Computed values

When tetragonal Mn2OsAl3 (P4/mmm) is calculated with PBEsol+SOC, the near-Fermi-level density of states (DOS, window half-width ≈ 0.2 eV) is 0.839 states/eV per atom, the maximum spin magnetic moment on a single atom is 2.040 Bohr magnetons and the magnitude of the largest atomic orbital magnetic moment is 0.040 Bohr magnetons. When tetragonal PtPdPb4 (P4/mmm) is calculated with SOGGA, the near-Fermi-level density of states (DOS, window half-width ≈ 0.2 eV) is 0.502 states/eV per atom. We ran BEEF-vdW on orthorhombic TiV2 (Cmmm) and found that its near-Fermi-level density of states (DOS, window half-width ≈ 0.2 eV) is 1.593 states/eV per atom. When monoclinic Al4N2PSb (Cm) is calculated with HISS+SOC, the near-Fermi-level density of states (DOS, window half-width ≈ 0.2 eV) is 0.249 states/eV per atom. When tetragonal Mg2AlSn (I4/mmm) is calculated with r²SCAN+D3(BJ), the near-Fermi-level density of states (DOS, window half-width ≈ 0.2 eV) is 0.345 states/eV per atom and the average v_F is 12.84 10⁵ m/s. When monoclinic Cd2Pb2P3Sb (C2) is calculated with GGA-PBEsol, the near-Fermi-level density of states (DOS, window half-width ≈ 0.2 eV) is 0.052 states/eV per atom. We ran r²SCAN-L on trigonal Ru3CuAl2 (P3m1) (lattice parameters set to Ag3CuAl2 values) and found that its near-Fermi-level density of states (DOS, window half-width ≈ 0.2 eV) is 0.967 states/eV per atom. We ran DFT-LDA on orthorhombic AuAg2 (Immm) and found that its near-Fermi-level density of states (DOS, window half-width ≈ 0.2 eV) is 0.247 states/eV per atom and its average v_F is 12.40 10⁵ m/s. We ran SCAN+rVV10 on hexagonal ScZn3 (P6_3/mmc) and found that its near-Fermi-level density of states (DOS, window half-width ≈ 0.2 eV) is 0.434 states/eV per atom. We ran HSE on tetragonal SrCaIr2Si2 (P4mm) and found that its near-Fermi-level density of states (DOS, window half-width ≈ 0.2 eV) is 0.418 states/eV per atom, its shear modulus (VRH average) is 45.88 GPa, its VRH-averaged elastic modulus E is 105.9 GPa, its single-crystal elastic constant C11 is 200.4 GPa, its single-crystal elastic constant C12 is 63.37 GPa and its single-crystal elastic constant C13 is 23.79 GPa. When HfTiZnGa (I-4m2) is calculated with HSE, the near-Fermi-level density of states (DOS, window half-width ≈ 0.2 eV) is 0.583 states/eV per atom and the average v_F is 3.943 10⁵ m/s. When Cr3Si-type Nb3Rh is calculated with HSE, the near-Fermi-level density of states (DOS, window half-width ≈ 0.2 eV) is 0.338 states/eV per atom. We ran r²SCAN on tetragonal BaIr2As2 (I4/mmm) and found that its near-Fermi-level density of states (DOS, window half-width ≈ 0.2 eV) is 0.518 states/eV per atom, its Drude ħω_p (rms average over x, y and z) is 4.154 eV, its ω_p (basal plane) is 4.092 eV, its ħω_p,c is 4.274 eV, its product of resistivity and electron mean free path, averaged over directions is 15.66 10⁻¹⁶ Ω m² and its ab-plane ρ × λ is 16.26 10⁻¹⁶ Ω m². When hexagonal VNiAs (P-62m) is calculated with r²SCAN (remark: doubtful: the average over energy may be far from the value at the Fermi level itself, and can even change the other way), the near-Fermi-level density of states (DOS, window half-width ≈ 0.2 eV) is 0.902 states/eV per atom. We ran rSCAN on orthorhombic CaAuSi (Pmma) (remark: doubtful) and found that its near-Fermi-level density of states (DOS, window half-width ≈ 0.2 eV) is 0.274 states/eV per atom. We ran DFT-LDA on orthorhombic PtBiTe (Pmn2_1) and found that its near-Fermi-level density of states (DOS, window half-width ≈ 0.2 eV) is 0.522 states/eV per atom. We ran rVV10 on InGaSb2Se2Te4 (Pm) and found that its near-Fermi-level density of states (DOS, window half-width ≈ 0.2 eV) is 0.199 states/eV per atom. When tetragonal YV2Ge2 (I4/mmm) is calculated with WC, the near-Fermi-level density of states (DOS, window half-width ≈ 0.2 eV) is 0.409 states/eV per atom. When tetragonal Hf3TaPd2 (P4mm) (lattice parameters set to Hf3ZrPd2 values) is calculated with WC (remark: doubtful: the result may owe much to the strain of another method's geometry), the near-Fermi-level density of states (DOS, window half-width ≈ 0.2 eV) is 0.678 states/eV per atom. When trigonal Hf2NbSe2Te4 (P3m1) (+1% strain applied along the [11-20] axis) is calculated with r²SCAN+D3(BJ), the near-Fermi-level density of states (DOS, window half-width ≈ 0.2 eV) is 0.373 states/eV per atom, the strain energy is 0.652 meV atom⁻¹ and the σ (uniaxial, tension positive) is 0.811 GPa. We ran GGA-PBEsol on hexagonal Ni2Ge (P6_3/mmc) (+2% biaxial (0001) strain at constant perpendicular cell length) and found that its near-Fermi-level density of states (DOS, window half-width ≈ 0.2 eV) is 0.634 states/eV per atom, its strain energy is 14.19 meV atom⁻¹ and its mean in-plane stress σ_∥ (positive = tensile) is 9.387 GPa. We ran r²SCAN+rVV10 on hexagonal PtMoTe4 (P-6m2) and found that its near-Fermi-level density of states (DOS, window half-width ≈ 0.2 eV) is 0.431 states/eV per atom. We ran r²SCAN on LaPdGaSn (R3m) and found that its near-Fermi-level density of states (DOS, window half-width ≈ 0.2 eV) is 0.433 states/eV per atom, its average v_F is 5.792 10⁵ m/s, its Drude ħω_p (rms average over x, y and z) is 4.203 eV, its ω_p (basal plane) is 4.517 eV, its ħω_p,c is 3.490 eV and its product of resistivity and electron mean free path, averaged over directions is 17.06 10⁻¹⁶ Ω m². When Rh (Im-3m) is calculated with DFT-LDA, the near-Fermi-level density of states (DOS, window half-width ≈ 0.2 eV) is 2.385 states/eV per atom, the average v_F is 2.924 10⁵ m/s, the maximum spin magnetic moment on a single atom is 0.000 Bohr magnetons, the energy relative to fcc is 405.0 meV atom⁻¹ and the electron spin polarization in an energy window around E_F is -19.29 %.